First-principles data

With HSE06 with r2SCAN's spin-orbit shift, we obtain for a Ca(OH)2/SnS heterobilayer a calculated lower sheet's gap of 2.13 eV and a calculated upper sheet's gap of 5.13 eV.

Calculations on WTeSe on ZrS2 with HSE06 with r2SCAN's spin-orbit shift yield a calculated lower sheet's gap of 1.98 eV and a calculated upper sheet's gap of 1.49 eV.

With HSE06 with r2SCAN's spin-orbit shift, we obtain for a Cu2WS4/HfSSe heterobilayer a calculated lower sheet's gap of 1.41 eV and a calculated upper sheet's gap of 2.48 eV.

With HSE06 with r2SCAN's spin-orbit shift, we obtain for a PdSe2/WSSe heterobilayer a calculated lower sheet's gap of 1.90 eV and a calculated upper sheet's gap of 2.25 eV.